Simulation summary

rev-vdW-DF2 run on 0°-aligned MoS₂ bilayer undergoing interlayer slip from AbA-BcB to AbA-CaC stacking, under a vertical pressure of 8 GPa, sites lettered from the bottom, anions in capitals (remark: not checked against measurements; this method probably binds layers somewhat too strongly) finished: sliding barrier = 60.77 meV per unit cell, sliding barrier per area = 7.014 meV/Å²
optB86b-vdW run on a bilayer of α-In2Se3-type In2Te3 (fourfold side down) on α-In2Se3-type In2Te3 (fourfold side up) sliding from AcBbA BcCaB to AcBbA CaAbC stacking, sites lettered from the bottom, anions in capitals (remark: not checked against measurements; a layer's own planes slip at some shifts, so it may keep its form only by symmetry; sensitive to the choice of valence shells; a change to the β form may be easier than sliding) finished: sliding barrier = 26.45 meV per unit cell, sliding barrier per area = 1.624 meV/Å²